We ran r2SCAN+rVV10 on AgTeSe [#160] and found that its reflectance (450 nm) is 26 %, its reflectance (550 nm) is 30 %, its reflectance (633 nm) is 39 % and its reflectance (650 nm) is 41 %.

When NiAs-type titanium monoarsenide is calculated with r²SCAN, the reflectance (450 nm) is 43 %, the reflectance (550 nm) is 45 %, the reflectance (633 nm) is 46 % and the reflectance (650 nm) is 46 %.

When Y8PtGa2 [C2/m] is calculated with r²SCAN, the reflectance (450 nm) is 48 %, the reflectance (550 nm) is 53 %, the reflectance (633 nm) is 56 % and the reflectance (650 nm) is 56 %.

We ran r²SCAN on TaMo5 [#65] and found that its reflectance (450 nm) is 60 %, its reflectance (550 nm) is 58 %, its reflectance (633 nm) is 60 % and its reflectance (650 nm) is 61 %.

We ran r²SCAN on RhInGa [P-62m] and found that its reflectance (450 nm) is 44 %, its reflectance (550 nm) is 55 %, its reflectance (633 nm) is 64 % and its reflectance (650 nm) is 65 %.

We ran r²SCAN on YSc3Ag4 [#123] and found that its reflectance (450 nm) is 36 %, its reflectance (550 nm) is 37 %, its reflectance (633 nm) is 46 % and its reflectance (650 nm) is 49 %.

When Mg3Rh2Ga [#227] is calculated with r²SCAN, the reflectance (450 nm) is 60 %, the reflectance (550 nm) is 54 %, the reflectance (633 nm) is 56 % and the reflectance (650 nm) is 56 %.

When Ti4Rh3Pt2 [C2/m] is calculated with r²SCAN, the reflectance (450 nm) is 55 %, the reflectance (550 nm) is 54 %, the reflectance (633 nm) is 55 % and the reflectance (650 nm) is 54 %.

We ran r²SCAN on BaIn [#65] and found that its reflectance (450 nm) is 51 %, its reflectance (550 nm) is 55 %, its reflectance (633 nm) is 57 % and its reflectance (650 nm) is 57 %.

We ran r²SCAN on YAuZn2Al [#44] and found that its reflectance (450 nm) is 48 %, its reflectance (550 nm) is 50 %, its reflectance (633 nm) is 59 % and its reflectance (650 nm) is 61 %.

When ZrAg4 [#87] is calculated with r²SCAN, the reflectance (450 nm) is 50 %, the reflectance (550 nm) is 52 %, the reflectance (633 nm) is 59 % and the reflectance (650 nm) is 60 %.

When Mg4AuZn3 [#166] is calculated with r²SCAN, the reflectance (450 nm) is 80 %, the reflectance (550 nm) is 89 %, the reflectance (633 nm) is 90 % and the reflectance (650 nm) is 90 %.